Calculated properties

ordered Zr0.2Ti0.8Rh (space group P4/mmm) was studied in r²SCAN, where its cell volume per atom equals 15.3 A^3/atom.
Na3In2GaO6 (space group C2/m) was studied in r²SCAN, where its 5s-projected electron count per In site in the occupied bands equals 0.6, its VBM-referenced center of mass of the occupied In 5s partial DOS equals -4.22 eV, its 5p-projected electron count per In site in the occupied bands equals 0.7, its VBM-referenced center of mass of the occupied In 5p partial DOS equals -2.55 eV, its 4s-projected electron count per Ga site in the occupied bands equals 0.6 and its VBM-referenced center of mass of the occupied Ga 4s partial DOS equals -4.82 eV.
Within r2SCAN+rVV10, RbKCdI4 (space group P21/m) is found to have a 4p-projected electron count per Rb site in the occupied bands of 6.0, a VBM-referenced center of mass of the occupied Rb 4p partial DOS of -10.04 eV, a 3p-projected electron count per K site in the occupied bands of 6.0, a VBM-referenced center of mass of the occupied K 3p partial DOS of -12.83 eV, a 4d-projected electron count per Cd site in the occupied bands of 10 and a VBM-referenced center of mass of the occupied Cd 4d partial DOS of -7.65 eV.
Within r²SCAN, ZnMn6Ge6 (space group P6/mmm) is found to have a plasma energy ħω_p of 4.05 eV, a square root of the mean-square Fermi velocity of 5.44 ×10⁵ m/s, a ρ·λ of 18.5 ×10⁻¹⁶ Ω m², a smallest principal plasma frequency of 3.36 eV, a highest plasma frequency ω_p in any direction of 5.16 eV and a resistivity scaling figure of merit ρλ for the best axis of 13.3 ×10⁻¹⁶ Ω m².
Within r²SCAN, VCo2Se4 (space group C2/m) is found to have an average Bader charge of Co of 0.56 e, an average Bader charge of V of 1.32 e and an average Bader charge of Se of -0.61 e.
Within r2SCAN+rVV10, C8H5CoKO5 (space group C2/c) is found to have a m_e* at 9° from a of 10 m_0, an effective electron mass at 9° to the ab-plane normal of 15 m_0 and an electron effective mass along [010] of 25 m_0.
Within r²SCAN, CuErSrS3 (space group Cmcm) is found to have an elastic tensor component C11 of 147 GPa, an elastic tensor component C12 of 39.6 GPa, an elastic tensor component C13 of 26.3 GPa, an elastic tensor component C22 of 95.9 GPa, an elastic tensor component C23 of 34.3 GPa and an elastic tensor component C33 of 123 GPa.
Ga2Cu4Y2La (space group C2/m) was studied in r²SCAN, where its width of the energy range where the principal components of Re ε differ in sign equals 0.00 eV and its mean imaginary part of the interband dielectric function from 800 to 2500 nm equals 44.
Within r2SCAN+rVV10, EuBa2Te3 (space group P-3m1) is found to have a total magnetic moment per atom of 1.17 Bohr magnetons per atom.
dipotassium tetrachlorozincate (space group Pnma) was studied in r2SCAN+rVV10 shifted to the HSE06 gap, where its refractive index at 589 nm for light polarized along a equals 1.66, its n_b(589 nm) equals 1.64 and its real part of the refractive index for E ∥ c at 589 nm equals 1.64.
Sc6SiP2Te3 (space group C2/m) was studied in r²SCAN, where its K_0 equals 80 GPa.
YPuCl6 (space group C2) was studied in r2SCAN+rVV10, where its m_e* equals 49.00 m_0.
ScTa4B6 (space group Cmmm) was studied in r²SCAN, where its reflectance at 450 nm equals 44 %, its reflectance at 550 nm equals 49 %, its reflectance at 633 nm equals 50 % and its reflectance at 650 nm equals 51 %.
ReCs2O3Cl3 (space group Pnma) was studied in r2SCAN+rVV10, where its b-axis hole mass m_h,b equals 0.71 m_0.
Within r2SCAN+rVV10, tungsten(IV) telluride (space group P-6m2) is found to have a m_n* parallel to the (001) plane of 0.44 m_0 and a c-axis electron effective mass of 0.99 m_0.
NpSc2CuO8 (space group C2/m) was studied in r2SCAN shifted to the HSE06 gap (remark: Its Cu is formally divalent, but has no moment here. Opposed spins weren't tried, and may lie lower and have a far wider gap, so this state and its values may be false), where its principal refractive index at 589 nm (28° from a) equals 2.25, its refractive index (589 nm, 35° from c) equals 2.65 and its n_b(589 nm) equals 2.76.
cubic nickel diphosphide was studied in r²SCAN, where its interband transition threshold equals 0.51 eV, its solar absorptance of an opaque sample equals 45 %, its daylight transmittance of a 10 nm film equals 12 % and its mean imaginary part of the interband dielectric function from 800 to 2500 nm equals 10.
Within r²SCAN, ReY3C3 (space group Cmcm) is found to have a 4d-projected electron count per Y site in the occupied bands of 1.9, a 5d-projected electron count per Re site in the occupied bands of 5.6, a 2p-projected electron count per C site in the occupied bands of 3.3 and an E_F-referenced center of mass of the occupied C 2p partial DOS of -3.04 eV.
Ni2CaO4 (space group Pbcm) was studied in r2SCAN+U, where its mean Bader atomic volume of calcium equals 10.4 Å^3, its mean Bader atomic volume of nickel equals 8.0 Å^3 and its mean Bader atomic volume of oxygen equals 11.1 Å^3.
Co8MnMg3 (space group R3m) was studied in r²SCAN (remark: metallic, and in good metals electrons carry most of the heat), where its Pugh's ratio B/G equals 2.19, its speed of longitudinal sound waves equals 5.82 km/s, its transverse speed of sound equals 3.10 km/s, its mean acoustic wave velocity equals 3.46 km/s, its Debye temperature T_D equals 439 K and its minimal lattice thermal conductivity (k_min) equals 1.2 W/(m·K).
Within r2SCAN+U, WHfCa2O6 (space group P21/c) is found to have a nearest-neighbour W–O distance of 2.02 Å, a nearest-neighbour Hf–O distance of 2.05 Å and a nearest-neighbour Ca–O distance of 2.34 Å.
Rh2Te (space group Pnma) was studied in r²SCAN, where its D(E_F) with spin-orbit interaction equals 0.26 per eV per atom.
Within r2SCAN+U+rVV10, AlMnCl6 (space group C2) is found to have an E above hull of 11 meV atom⁻¹ and a volumetric mass density of 2.69 g/cm3.
Rh4Ni2Sc2P (space group I4/mmm) was studied in r²SCAN, where its density of states at the Fermi level equals 0.63 per eV per atom.
Within r²SCAN, AlGaAuZr (space group Pmmm) is found to have an average Bader charge of Zr of 1.37 e, an average Bader charge of Au of -1.61 e, an average Bader charge of Ga of -0.42 e and an average Bader charge of Al of 0.66 e.
Within r²SCAN, ZrAg9 (space group C2/m) is found to have a ΔE_f of 0.01 eV atom⁻¹.
minyulite (KAl2(PO4)2(OH)·4H2O) was studied in r2SCAN+rVV10, where its m*_h,∥c equals 17 m_0, its hole effective mass along the a axis equals 18 m_0 and its b-axis hole mass m_h,b equals 19 m_0.
NbTiYO6 (space group P21/c) was studied in r²SCAN, where its nearest-neighbour Ti–O distance equals 1.77 Å, its nearest-neighbour Nb–O distance equals 1.83 Å and its nearest-neighbour Y–O distance equals 2.27 Å.
TaPdAu (space group Imm2) was studied in r²SCAN, where its D(E_F) with spin-orbit interaction equals 0.43 per eV per atom.
La3InAl2 (space group P-3m1) was studied in r²SCAN, where its C_abs/V of a small sphere in water (400–700 nm) equals 15 μm²/μm³ and its C_abs/V of a small sphere in water (700–1350 nm) equals 3.3 μm²/μm³.
Within r²SCAN, In4PdCe (space group Cmcm) is found to have a total magnetic moment per atom of 0.00 Bohr magnetons per atom.
Within r2SCAN+rVV10, Pu2BiCs3Te6 (space group C2/m) is found to have a nearest-neighbour Pu–Te distance of 3.16 Å, a nearest-neighbour Bi–Te distance of 3.17 Å and a nearest-neighbour Cs–Te distance of 3.79 Å.